DFT results

Formula; Symmetry; Case; Method; Result
Sc2MoAl2Ga; C2/m; -; PBEsol+DMFT; theoretical energy gap 0.0 eV
Ta2VMo; Fm-3m; -; PBEsol; volume per atom 16 Å3/atom
CaAg2S2; I4/mmm; -; HSE06; theoretical minimum direct band gap 1.664 eV
MgCd2SeTe2; Cm; 4 GPa; PBEsol; "lowest q = 0 optical phonon frequency ν_opt (minus sign if imaginary) 26.42 cm^-1; average κ_L at 300 K 1.452 W/mK; average lattice thermal conductivity of the isotopically pure crystal at 300 K 1.458 W/mK"